{"compound": "LaIrGa3", "space_group": "I4mm", "method": "MACE-MPA-0 (machine-learned potential)", "average volume per atom [Å³ per atom]": 20.4}
{"compound": "RhYSi", "space_group": "P4/nmm", "method": "optPBE-vdW", "average volume per atom [Å³ per atom]": 19.0}
{"compound": "LaYCu2S4", "space_group": "P-3m1", "method": "WC", "average volume per atom [Å³ per atom]": 26.9}
{"compound": "Sr2SiF8", "space_group": "C2/m", "system": "+1% strain applied along the [001] axis", "method": "SevenNet-l3i5 (machine-learned potential)", "average volume per atom [Å³ per atom]": 14.9}
{"compound": "Al2In", "space_group": "R-3m", "method": "HSE06 hybrid DFT", "average volume per atom [Å³ per atom]": 23.3}
{"compound": "Zn3Te2Se", "space_group": "Immm", "method": "vdW-DF2", "average volume per atom [Å³ per atom]": 25.8}
{"compound": "Ca2ICl3", "space_group": "Cm", "method": "rVV10", "average volume per atom [Å³ per atom]": 31.4}
{"compound": "ordered CdSe0.5Te0.5", "space_group": "I-42d", "system": "at 0.5 GPa", "method": "bond-order (force field)", "average volume per atom [Å³ per atom]": 30.3}
{"compound": "ZnVCaF6", "space_group": "P312", "system": "biaxially strained by +3.6% in the (0001) plane", "method": "MACE-MPA-0 (machine-learned potential)", "average volume per atom [Å³ per atom]": 14.1}
{"compound": "Li6KPO6", "space_group": "R-3m", "method": "r2SCAN meta-GGA", "average volume per atom [Å³ per atom]": 8.6}
{"compound": "CdCa3BaTe5", "space_group": "Cm", "method": "PET-OMAD-S+D3(BJ) (machine-learned potential)", "average volume per atom [Å³ per atom]": 30.8}
{"compound": "RuKSe2", "space_group": "R3m", "method": "r2SCAN meta-GGA", "average volume per atom [Å³ per atom]": 22.9}